ZnGaInO4 (P2/m), S_O, with its cations ordered, on the O site with 2 Ga + 2 Zn neighbours at a mean 1.99 Å, net spin 1 μB at charge +3 and 0 μB at charge +2, in a metastable form at charge +3 | HSE06 hybrid DFT (remark: one charge is never the lowest (negative U); an unsure charge correction) | mass-weighted structural difference ΔQ = (Σ m_i ΔR_i²)^½ between charge states +3 and +2: 4.86 amu^½ Å | maximum atomic displacement between charge states +3 and +2: 0.38 Å
bare Ru(0001), (cyclopentadienyl)tris(dimethylamido)hafnium adsorbed on a full inhibitor layer of iodoethane (bound by EtI → C2H4* + I* + ½ H2; 2.5 per nm²), 1.57 nm² cell | rev-vdW-DF2//r2SCAN+rVV10 (remark: not checked against measurements) | molecular E_ads, negative for exothermic adsorption: -0.75 eV